Computed values

Within DFT-HSE06, orthorhombic La₂AgPt₅Al₄ (No. 65) is found to have a highest zone-centre vibration of the computed cell of 394.6 cm⁻¹ and an energy of mixing from LaAg3Al2 and LaPt3Al2 in the P6/mmm structure of 12.10 meV/atom.

rhombohedral MgCN₂ (No. 166) was studied in DFT-r2SCAN, where its lowest optical phonon at the zone centre (negative if imaginary) equals 260.6 cm⁻¹, its mean lattice thermal conductivity at 300 K equals 27.37 W/(m K), its lattice thermal conductivity across the c axis at 300 K equals 25.72 W/(m K), its lattice thermal conductivity along the c axis at 300 K equals 30.66 W/(m K) and its mean lattice thermal conductivity at 300 K with a single isotope of each element equals 28.48 W/(m K).

Within PET-MAD-S 1.6 (machine-learned potential), Al4P3Bi (R3m) (remark: without LO-TO splitting) is found to have a top optical phonon of 444 cm-1.

trigonal In₇Sn₂ (No. 162) was studied in DFT-HSE06, where its energy of formation equals 0.03 eV/atom.

Within PBEsol+U+SOC, trigonal Hf₂SnPtS₈ (No. 156) is found to have a calculated smallest direct gap of 1.302 eV.

tetragonal BaAl₂Te₄ (No. 97) was studied in PBEsol+D3(BJ), where its calculated band gap equals 1.37 eV.

Within DFT-PBEsol, InAl3As2Sb2 (R3m) is found to have a hole mass (harmonic mean over directions) of 0.139 m_e, a shear modulus (Hill average) of 30.09 GPa, a Young's modulus (Hill average) of 76.86 GPa, an elastic constant C11 of 102.9 GPa and an elastic constant C12 of 37.01 GPa.

trigonal Ti₃Ru₃C₂N₄ (No. 156) was studied in optPBE-vdW, where its energy of formation equals -0.56 eV/atom.

cubic Cd₆TiO₈ (No. 225) was studied in DFT-PBEsol (remark: doubtful: the gap is so narrow that the bands may be inverted), where its hole mass (harmonic mean over directions) equals 0.841 m_e.

Hf4AgGaN2 (P-6m2) was studied in PET-MAD-S 1.6 (machine-learned potential) (remark: without LO-TO splitting), where its top optical phonon equals 525 cm-1.

Ag5In (P-6m2) was studied in optB86b-vdW, where its density of states within about 0.2 eV of the Fermi level equals 0.277 states/eV per atom.

Within PET-OMAD-S (machine-learned potential), tetragonal Ir₄RhAl₅ (No. 83) is found to have a shear modulus (Hill average) of 111.0 GPa, a Young's modulus (Hill average) of 285.0 GPa, an elastic constant C11 of 363.4 GPa, an elastic constant C12 of 135.2 GPa, an elastic constant C13 of 159.8 GPa and an elastic constant C33 of 342.8 GPa.